Simulation summary

Hf4SnBN4 (space group I4/m, tetragonal) by MACE-MPA-0 (machine-learned potential) → lowest optical phonon frequency at Γ (imaginary shown as negative) 61.07 cm-1
Hg2Cd4S2Te3Se (space group Cm, monoclinic) by Stillinger-Weber (force field) → lowest optical phonon frequency at Γ (imaginary shown as negative) 41.26 cm-1
KRb2Ag3BiSb (space group R3m) by PBEsol → lowest optical phonon frequency at Γ (imaginary shown as negative) 44.59 cm-1, average high-frequency dielectric constant 8.968, n_avg (long-wavelength limit, mean over directions) 2.995
Mo3Co3Ag2 (space group Pmm2, orthorhombic) by EAM (force field) → lowest optical phonon frequency at Γ (imaginary shown as negative) 59.98 cm-1
InGa4N4Sb (space group Cm, monoclinic) by SevenNet-l3i5 (machine-learned potential) → lowest optical phonon frequency at Γ (imaginary shown as negative) 58.38 cm-1
C6H13ClN2 (space group Cmc21), at 1 GPa by r2SCAN+D3(BJ) → lowest optical phonon frequency at Γ (imaginary shown as negative) 42.24 cm-1
Mg2CdZnO4 (space group P3m1, trigonal), (0001) plane strained biaxially by -1.2% by r2SCAN → lowest optical phonon frequency at Γ (imaginary shown as negative) 47.64 cm-1
Co2NiCuAl4 (space group Amm2, orthorhombic) by PET-OMat-S (machine-learned potential) → lowest optical phonon frequency at Γ (imaginary shown as negative) 96.57 cm-1